Computed values

ScAl intermetallic in Pm-3m, S_i, lowest-energy site, S coordinated by 2 Al and 4 Sc / r²SCAN / S LVM energy (lowest of 3 modes, fixed host): 45 meV / second-lowest of the three local vibrational mode energies of S (host atoms fixed): 45 meV / highest S vibrational frequency ħω in the rigid-lattice approximation: 51 meV
dinickel silicide in Pnma, sulfur diffusing interstitially, highest TS for 3D diffusion, S coordination: 5 Ni + 2 Si, off-lattice host Ni / r²SCAN / lower vibrational energy ħω of S perpendicular to the migration path (host atoms fixed): 52 meV / energy ħω of the higher of the two S modes transverse to the diffusion path (frozen lattice): 59 meV